PBEsol on r2SCAN geometries run on cubic ZrN (zirconium mononitride) (Fm-3m, #225), Pd dissolved, rich limits set by the pure elements or spontaneous vacancies, ignoring other compounds (remark: the same calculation in r2SCAN missed its lab check) finished: equilibrium activation energy Q for diffusion via N vacancies in the Zr-rich limit, measured from its lowest-energy site = 3.37 eV, N-rich equilibrium activation enthalpy of diffusion via V_N, with its most stable site as the zero of energy = 10.62 eV
r2SCAN meta-GGA run on hexagonal VN (vanadium mononitride) (P-6m2, #187), Ir dissolved, rich limits set by the pure elements or spontaneous vacancies, ignoring other compounds (remark: this method missed its lab check; may not be converged with the cell's size; this route is in doubt) finished: equilibrium activation energy for diffusion by the N vacancy mechanism, relative to its most stable site (V-rich limit) = 5.49 eV, N-rich equilibrium activation enthalpy of diffusion via V_N, with its most stable site as the zero of energy = 13.61 eV